formula  space group  case  functional  result
norsethite BaMgC₂O₆ (112̄0) surface  R3̄m  10.1 Å thin film  DFT (r2SCAN)  IP 6.87 eV
Al3 N1 O3  R3̄m  point defect V_N⁰, supercell size: 56 atoms  HSE06@PBE  calculated largest spacing between adjacent energy levels near the Fermi level 2.965 eV; calculated HOMO-LUMO gap 1.170 eV; total spin magnetic moment of the cell 1 μB; largest atomic spin magnetic moment 0.179 μB
Al1 C1 In1 Te1 (112̄0) surface  R3m  3.9 Å thin film  DFT-LDA  IP 5.13 eV
phenacite-type Ge₃N₄ (0001) surface  -  4.7 Å thin film  DFT (PBE)  IP 6.11 eV
W2Se3Te  Pmn21  -  rev-vdW-DF2  mh* (harmonic average over directions) 1.023 mₑ
Al2 As1 Ga3 Sb4  Imm2  -  PET-OMAD-S (machine-learned potential)  bulk modulus B0 52 GPa
Cu1 Ni1 S2 Se2 (110) surface  P2/m  8.7 Å thin film  DFT (PBE)  work function 4.93 eV
Pb1 Se2 Sn1 (100) surface  P4/nmm  6.5 Å thin film  DFT (PBEsol)  IP 4.46 eV